According to DFT (PBEsol), Ti3NbCu2 in P4/mmm, #123 has an average DOS within approximately ±0.4 eV of the Fermi level of 1.315 states/eV per atom, a stiffness matrix element C11 of 149.2 GPa, a stiffness matrix element C12 of 155.6 GPa, a stiffness matrix element C13 of 123.6 GPa, a stiffness matrix element C33 of 146.1 GPa and a stiffness matrix element C44 of 60.67 GPa.

At the HSE06 hybrid DFT level, Sc6Ru4FeCo in Pmmm, #47 (superlattice, 1/1 stacking) shows an average DOS within approximately ±0.4 eV of the Fermi level of 0.447 states/eV per atom, a spin polarization around the Fermi energy of -22.70 % and a maximum site-projected spin moment of 2.968 μB.

According to r2SCAN meta-GGA, Ti4GeC2P in P-6m2, #187 has an average DOS within approximately ±0.4 eV of the Fermi level of 0.384 states/eV per atom.

At the AM05 level, ordered Mg0.5Zn1.5CoSn0.5Si0.5 in P3m1, #156 (superlattice, 2/2 stacking) shows an average DOS within approximately ±0.4 eV of the Fermi level of 0.394 states/eV per atom.

At the DFT (PBEsol) level, Ti4CN in I-4m2 (1 + 1 superlattice) shows an average DOS within approximately ±0.4 eV of the Fermi level of 0.608 states/eV per atom.

At the r2SCAN meta-GGA level, TbYCuInC in Pmmm, #47 (superlattice, 1/1 stacking) shows an average DOS within approximately ±0.4 eV of the Fermi level of 0.731 states/eV per atom, a spin polarization around the Fermi energy of -14.38 % and a maximum site-projected spin moment of 5.931 μB.

According to r2SCAN meta-GGA, Sc2BiSb in P3m1 (4 + 4 superlattice) (remark: doubtful: differences from other cells or methods may come from unequal k-meshes, smearings or other settings) has an average DOS within approximately ±0.4 eV of the Fermi level of 0.218 states/eV per atom.

At the vdW-DF-cx level, MnFeNi4GaSi in P4/mmm, #123 (superlattice, 1/1 stacking) shows an average DOS within approximately ±0.4 eV of the Fermi level of 0.774 states/eV per atom, a spin polarization around the Fermi energy of -38.64 % and a maximum site-projected spin moment of 3.154 μB.